Computed values

HSE06+D3(BJ) gives C₁₈H₁₆S₂ [P2₁/c] (at 4.5 GPa) (remark: doubtful) a mean electron mass of 2.42 electron masses.